First-principles data

Zr$_{4}$CN$_{3}$ (110) surface in P4/mmm, 9.2 Å thick film
functional: rVV10
density of electronic states g(E) within roughly 0.2 eV on either side of the Fermi level: 0.308 states/eV per atom

CaPt$_{3}$P (100) surface in I4mm, 8.0 Å thick film
functional: r2SCAN meta-GGA
density of electronic states g(E) within roughly 0.2 eV on either side of the Fermi level: 0.369 states/eV per atom

PtSbTe (001) surface in P2$_{1}$3, 9.8 Å thick film
functional: rMS-RPBEl
density of electronic states g(E) within roughly 0.2 eV on either side of the Fermi level: 0.385 states/eV per atom

MgScAu$_{2}$Si$_{2}$ (11$\bar{2}$0) surface in P$\bar{6}$m2, 4.2 Å thick film
functional: r2SCAN meta-GGA
density of electronic states g(E) within roughly 0.2 eV on either side of the Fermi level: 0.612 states/eV per atom